MgHfRhGa [F-43m] by r²SCAN → mean atomic volume 16.7 Å³ per atom
Sc2TiAl3 [Imma] by r²SCAN → Sc 3d electron count per atom (filled states) 2.0, normalized first moment of the occupied Sc 3d projected density of states about EF -1.89 eV, Ti 3d electron count per atom (filled states) 3.0, normalized first moment of the occupied Ti 3d projected density of states about EF -1.60 eV, Al 3p electron count per atom (filled states) 2.4, normalized first moment of the occupied Al 3p projected density of states about EF -2.90 eV
C7H19CoN12 [P-1] by r2SCAN+rVV10 → H 1s electron count per atom (filled states) 0.6, band center ε_1s − E_VBM of occupied H states -5.76 eV
RbKCl6 [P2/m] by r2SCAN+rVV10 → average Bader volume of Rb 26.5 Å³, average Bader volume of K 21.7 Å³, average Bader volume of Cl 27.8 Å³